Computed values

r2SCAN run on KMnCoGa₂P (P4/nmm) finished: mass density = 4.34 g/cm^3, energy above the lowest-energy combination of other phases = 163 meV atom⁻¹, cohesive energy = 3.26 eV/atom, density of states at the Fermi energy = 0.59 per eV per atom